Within r²SCAN+rVV10, an isolated slab with 3 metal-atom layers built from bulk ferroelectric Pca21 ZrO2 in the (101) orientation (polar axis c, bare, faces named by its polarization as cut) (remark: not checked against measurements; the film left that phase as it relaxed, and what it became depends on the search) is found to have a mean cation q_Bader (cation layer 1 from the +P face) of 2.59 e, a mean cation q_Bader (cation layer 2 from the +P face) of 2.64 e and a mean cation q_Bader (cation layer 3 from the +P face) of 2.59 e.
an isolated slab with 8 metal-atom layers built from bulk ferroelectric Pca21 HfO2 in the (101) orientation (polar axis c, at -3% biaxial strain, with 1 × (OH⁻ added on the positive face and H⁺ added on the negative face) per 34 Å² cell) was studied in r²SCAN+rVV10 (remark: not checked against measurements), where its mean cation q_Bader (cation layer 1 from the +P face) equals 2.59 e, its mean cation q_Bader (cation layer 2 from the +P face) equals 2.63 e, its mean cation q_Bader (cation layer 3 from the +P face) equals 2.65 e, its mean cation q_Bader (cation layer 4 from the +P face) equals 2.65 e, its mean cation q_Bader (cation layer 5 from the +P face) equals 2.65 e and its mean cation q_Bader (cation layer 6 from the +P face) equals 2.65 e.